MgPb6S7 (P-1), P substituting for S (site 4 of 4), 1 in 14
functional: r2SCAN+rVV10+SOC
remark: doubtful: it includes the strain energy of another functional's geometry
substitution energy: 2.2 eV

BaCa6 (R-3), (10-10) surface, 9.5 Å film
functional: PBEsol
density of states N(E) averaged over approximately EF ± 0.2 eV: 1.629 states/eV per atom

GaAl4P2As3 (I-4m2), neutral Ga-on-Al antisite (next to 2 As and 2 P), 50-atom cell, from the pure elements
functional: PBEsol
defect formation energy: 0.3 eV

Ca₃MgGe₈O₂₀ (Pm)
functional: rigid-ion Morse (force field)
volume per atom: 11 Å^3/atom

Hf₂Zr₂C₃(001) surface (P-1), thickness t = 11.2 Å
functional: r2SCAN+SOC
density of states N(E) averaged over approximately EF ± 0.2 eV: 0.618 states/eV per atom

Mg5Pd4Sn (P4/mmm), (110) surface, 6.6 Å film
functional: HSE06
calculated band gap: 0.0 eV

CuAgZnSiTe₄ (C2)
functional: SevenNet-l3i5 (machine-learned potential)
volume per atom: 29 Å^3/atom

Sc₂Co₃Al, (10-10) thin film, roughly 9 angstroms thick, using the ordered phase's crystallographic axes, outermost cobalt atoms replaced by iridium
functional: PBEsol
work function: 3.8 eV